the reaction Ru(dmbd)(CO)3* → Ru(dmbd)(CO)2* + CO* on Ru(0001) precovered with 3.8 NH per nm² (1.59 nm² cell, dmbd: 2,3-dimethylbutadiene) was studied in harmonic transition-state theory on rev-vdW-DF2 (remark: this method missed its lab check on clean surfaces' barriers; a ligand is bound by another atom than usual; may be too fast, as any rise to the separated fragments isn't counted), where its log10 of the forward rate constant in s⁻¹ (200 °C) equals 10.4, its log10 of the forward rate constant in s⁻¹ (300 °C) equals 10.9 and its log10 of the forward rate constant in s⁻¹ (400 °C) equals 11.3.

the reaction H2O* + F* → HF* + OH* on Mo(321) precovered with 10.8 F per nm² (1.11 nm² cell) was studied in harmonic transition-state theory on rev-vdW-DF2 (remark: this method missed its lab check on clean surfaces' barriers), where its log10 of the forward rate constant in s⁻¹ (200 °C, per site at unit coverages) equals 9.6, its log10 of the forward rate constant in s⁻¹ (300 °C, per site at unit coverages) equals 9.9, its log10 of the forward rate constant in s⁻¹ (400 °C, per site at unit coverages) equals 10.1 and its log10 of the backward rate constant in s⁻¹ (300 °C, per site at unit coverages) equals 8.6.

Within harmonic transition-state theory on RPBE//rev-vdW-DF2, the reaction CH3OH* → CH3* + OH* on Ir(111) precovered with 3.1 acac per nm² (1.61 nm² cell, acac: acetylacetonate) (remark: the layer has a lower arrangement that the search missed; the search may have missed a lower arrangement of the layer; only an estimate, as no saddle converged) is found to have a log10 of the forward rate constant in s⁻¹ (200 °C) of -15.3, a log10 of the forward rate constant in s⁻¹ (300 °C) of -10.7, a log10 of the forward rate constant in s⁻¹ (400 °C) of -7.5 and a log10 of the reaction probability per collision from the gas (300 °C, if the layer doesn't block it) of -27.5.

cyclo[C(CHCH2)CH(O)CHCHCH](ads) + O(ads) → cyclo[C(CHCH)CH(O)CHCHCH](ads) + OH(ads) on Rh(100) was studied in harmonic transition-state theory on RPBE//rev-vdW-DF2, where its log10 of the forward rate constant in s⁻¹ (200 °C, per site at unit coverages) equals -2.0, its log10 of the forward rate constant in s⁻¹ (300 °C, per site at unit coverages) equals 0.5, its log10 of the forward rate constant in s⁻¹ (400 °C, per site at unit coverages) equals 2.2 and its log10 of the backward rate constant in s⁻¹ (300 °C, per site at unit coverages) equals 1.3.

Within harmonic transition-state theory on RPBE//rev-vdW-DF2, the splitting of Mo(C6H6)2* into Mo(C6H6)* and C6H6* on the Mo5Si3(110) surface with silicon as the outermost layer (remark: the path may rise further; only an estimate, as no saddle converged) is found to have a log10 of the forward rate constant in s⁻¹ (200 °C) of -15.5, a log10 of the forward rate constant in s⁻¹ (300 °C) of -10.4, a log10 of the forward rate constant in s⁻¹ (400 °C) of -6.9, a log10 of the backward rate constant in s⁻¹ (300 °C, per site at unit coverages) of -19.5 and a log10 of the reaction probability per collision from the gas (300 °C) of -26.0.

the reaction Hf(NH3)Br* → Hf(NH2)Br* + H* on Hf/N-terminated HfN(100) was studied in harmonic transition-state theory on optB88-vdW//rev-vdW-DF2 (remark: the same calculation in rev-vdW-DF2 missed its lab check on barriers; the barrier may be too low, as DFT didn't follow the whole path), where its log10 of the forward rate constant in s⁻¹ (200 °C) equals 10.3, its log10 of the forward rate constant in s⁻¹ (300 °C) equals 10.6, its log10 of the forward rate constant in s⁻¹ (400 °C) equals 10.8 and its log10 of the backward rate constant in s⁻¹ (300 °C, per site at unit coverages) equals -6.3.

Within harmonic transition-state theory on r²SCAN+rVV10//rev-vdW-DF2, COH* → CO* + H* on Al/Cu-terminated η2-CuAl(001) (axes b < c < a) (remark: the same calculation in rev-vdW-DF2 missed its lab check on barriers) is found to have a log10 of the forward rate constant in s⁻¹ (200 °C) of 5.2, a log10 of the forward rate constant in s⁻¹ (300 °C) of 6.6, a log10 of the forward rate constant in s⁻¹ (400 °C) of 7.5 and a log10 of the backward rate constant in s⁻¹ (300 °C, per site at unit coverages) of -2.5.

Within harmonic transition-state theory on RPBE//rev-vdW-DF2, CuI* → Cu* + I* on θ-CuAl2(001) (Al-terminated) with 21.9 Cu/nm² preadsorbed (cell cross-section 1.46 nm^2) (remark: the surface itself rearranges; the layer rearranges into a lower form than its reference; an adsorbed state may be short-lived; it may split as it lands; the layer has a lower arrangement that the search missed; the barrier may be far too high, as the path may not begin at the reactant's lowest pose; counts from the reactant's rearranged layer; the top may be too high, as its layer is in a higher form than the reactant's; the layer is metastable) is found to have a log10 of the forward rate constant in s⁻¹ (200 °C) of 2.5, a log10 of the forward rate constant in s⁻¹ (300 °C) of 4.4 and a log10 of the forward rate constant in s⁻¹ (400 °C) of 5.7.

Within harmonic transition-state theory on r²SCAN+rVV10//rev-vdW-DF2, the reaction AlH(N(CH3)2)* → Al(N(CH3)2)* + H* on Al-terminated D023-ZrAl3(110) (remark: the same calculation in rev-vdW-DF2 missed its lab check on barriers) is found to have a log10 of the forward rate constant in s⁻¹ (200 °C) of 5.5, a log10 of the forward rate constant in s⁻¹ (300 °C) of 6.8, a log10 of the forward rate constant in s⁻¹ (400 °C) of 7.8 and a log10 of the backward rate constant in s⁻¹ (300 °C, per site at unit coverages) of 9.4.

Within harmonic transition-state theory on r²SCAN+rVV10//rev-vdW-DF2, SiH3CH3(ads) → SiH2CH3(ads) + H(ads) on tetragonal MoSi2(110) (Mo/Si termination) (remark: the same calculation in rev-vdW-DF2 missed its lab check on barriers; an earlier saddle may be higher) is found to have a log10 of the forward rate constant in s⁻¹ (200 °C) of 11.6, a log10 of the forward rate constant in s⁻¹ (300 °C) of 12.0, a log10 of the forward rate constant in s⁻¹ (400 °C) of 12.3, a log10 of the backward rate constant in s⁻¹ (300 °C, per site at unit coverages) of 13.1 and a log10 of the reaction probability per collision from the gas (300 °C) of 0.0.

Within harmonic transition-state theory on r²SCAN+rVV10//rev-vdW-DF2, the reaction Co(CO)4* → Co(CO)3* + CO* on Si-terminated CoSi2(111) precovered with 5.4 I per nm² (1.12 nm² cell) (remark: the same calculation in rev-vdW-DF2 missed its lab check on clean surfaces' barriers; the barrier may be too high, as the path starts above the reactants' lowest state; may be too fast, as any rise to the separated fragments isn't counted) is found to have a log10 of the forward rate constant in s⁻¹ (200 °C) of 8.9, a log10 of the forward rate constant in s⁻¹ (300 °C) of 9.5, a log10 of the forward rate constant in s⁻¹ (400 °C) of 9.9 and a log10 of the reaction probability per collision from the gas (300 °C, if the layer doesn't block it) of 0.0.

Within harmonic transition-state theory on r²SCAN+rVV10//rev-vdW-DF2, the reaction SiH3N(C(CH3)(NCH(CH3)2))(CH(CH3)2)* → iPr-amd* + SiH3* on Co/Si-terminated CoSi(100) (iPr-amd: N,N'-diisopropylacetamidinate) (remark: the same calculation in rev-vdW-DF2 missed its lab check on barriers; a lower, chelated state may have been missed; a lower path, on which other bonds change too, may exist; it probably has a faster way to split; the slab's lower magnetic state isn't used) is found to have a log10 of the forward rate constant in s⁻¹ (200 °C) of -5.6, a log10 of the forward rate constant in s⁻¹ (300 °C) of -2.4 and a log10 of the forward rate constant in s⁻¹ (400 °C) of -0.2.

Within harmonic transition-state theory on rev-vdW-DF2, the reaction Ni(iPr-amd)2* → Ni(iPr-amd)* + iPr-amd* on Ni/Si-terminated NiSi(111) precovered with 3.9 I per nm² (1.54 nm² cell, iPr-amd: N,N'-diisopropylacetamidinate) (remark: this method missed its lab check on clean surfaces' barriers; the surface itself rearranges; the layer rearranges into a higher form than its reference, and a lower one may exist; close to its periodic image, so may depend on the cell's size; the path may rise further; a lower path may have been missed; getting through the layer probably has a higher barrier; only an estimate, as no saddle converged; may be too fast, as any rise to the separated fragments isn't counted) is found to have a log10 of the forward rate constant in s⁻¹ (200 °C) of 2.5, a log10 of the forward rate constant in s⁻¹ (300 °C) of 3.3, a log10 of the forward rate constant in s⁻¹ (400 °C) of 3.9 and a log10 of the reaction probability per collision from the gas (300 °C, if the layer doesn't block it) of -4.1.

the reaction SiH3Cl* → SiH2Cl* + H* on Si-terminated PtSi(011) (axes b < a < c) precovered with 3.8 CH3 per nm² (1.58 nm² cell) was studied in harmonic transition-state theory on rev-vdW-DF2 (remark: this method missed its lab check on clean surfaces' barriers), where its log10 of the forward rate constant in s⁻¹ (200 °C) equals 9.7, its log10 of the forward rate constant in s⁻¹ (300 °C) equals 10.0, its log10 of the forward rate constant in s⁻¹ (400 °C) equals 10.2 and its log10 of the backward rate constant in s⁻¹ (300 °C, per site at unit coverages) equals -0.1.

Within harmonic transition-state theory on RPBE//rev-vdW-DF2, CH2N* dissociation to CH2* + N* on the Ti5Si3(0001) surface exposing both Si and Ti (remark: the program warned about an electronic state) is found to have a log10 of the forward rate constant in s⁻¹ (200 °C) of 1.4, a log10 of the forward rate constant in s⁻¹ (300 °C) of 3.5 and a log10 of the forward rate constant in s⁻¹ (400 °C) of 4.9.

Within harmonic transition-state theory on r²SCAN+rVV10//rev-vdW-DF2, the reaction Ni(tmeda)Cl2* → NiCl2* + tmeda* on Al-terminated Ni2Al3(10-11) (tmeda: tetramethylethylenediamine) (remark: the same calculation in rev-vdW-DF2 missed its lab check on barriers; may be bound too weakly, as this method favours another spin; it probably has a faster way to split; no saddle, and the path may rise further) is found to have a log10 of the forward rate constant in s⁻¹ (200 °C) of 8.7, a log10 of the forward rate constant in s⁻¹ (300 °C) of 9.4, a log10 of the forward rate constant in s⁻¹ (400 °C) of 9.9, a log10 of the backward rate constant in s⁻¹ (300 °C, per site at unit coverages) of 7.7 and a log10 of the reaction probability per collision from the gas (300 °C) of 0.0.

Within harmonic transition-state theory on RPBE//rev-vdW-DF2, the reaction Ti(CH3)2* + H* → Ti(CH3)* + CH4* on Si/Ti-terminated C54-TiSi2(131) (axes a < b < c) (remark: the saddle is only one stage's, and another may be higher; DFT didn't follow the whole path) is found to have a log10 of the forward rate constant in s⁻¹ (200 °C, per site at unit coverages) of -1.2, a log10 of the forward rate constant in s⁻¹ (300 °C, per site at unit coverages) of 1.4, a log10 of the forward rate constant in s⁻¹ (400 °C, per site at unit coverages) of 3.2 and a log10 of the backward rate constant in s⁻¹ (300 °C, per site at unit coverages) of 4.7.

the reaction SiH2I2* → SiH2I* + I* on Si-terminated IrSi(011) (axes b < a < c) precovered with 5.1 F per nm² (1.57 nm² cell) was studied in harmonic transition-state theory on RPBE//rev-vdW-DF2 (remark: it may split as it lands; the reactant is unbound in this method, so this means little), where its log10 of the forward rate constant in s⁻¹ (200 °C) equals 3.9, its log10 of the forward rate constant in s⁻¹ (300 °C) equals 5.3 and its log10 of the forward rate constant in s⁻¹ (400 °C) equals 6.4.

Within harmonic transition-state theory on optB88-vdW//rev-vdW-DF2, SiH2Cl2(ads) → SiHCl2(ads) + H(ads) on TaSi2(10-12) (Si termination, Br precoverage 7.9 nm⁻²) (cell cross-section 1.53 nm^2) (remark: the same calculation in rev-vdW-DF2 missed its lab check on clean surfaces' barriers; the surface itself rearranges; an adsorbed state may be short-lived; it may split as it lands; the layer has a lower arrangement that the search missed; the layer rearranges into a higher form than its reference, and a lower one may exist; may include a further rebuilding of the surface; the barrier may be far too high, as the top wasn't joined to the reactant; no saddle, as the path falls straight to the products) is found to have a log10 of the forward rate constant in s⁻¹ (200 °C) of -8.1, a log10 of the forward rate constant in s⁻¹ (300 °C) of -4.9 and a log10 of the forward rate constant in s⁻¹ (400 °C) of -2.6.

Within harmonic transition-state theory on rev-vdW-DF2, the reaction NiCp(NO)* → Ni(NO)* + (Cp)* on Al/Ni-terminated NiAl(110) precovered with 3.0 (Cp) per nm² (1.64 nm² cell) (remark: this method missed its lab check on clean surfaces' barriers; a lower path may have been missed; only an estimate, as no saddle converged; may be too fast, as any rise to the separated fragments isn't counted) is found to have a log10 of the forward rate constant in s⁻¹ (200 °C) of -8.7, a log10 of the forward rate constant in s⁻¹ (300 °C) of -4.6, a log10 of the forward rate constant in s⁻¹ (400 °C) of -1.7 and a log10 of the reaction probability per collision from the gas (300 °C, if the layer doesn't block it) of -9.0.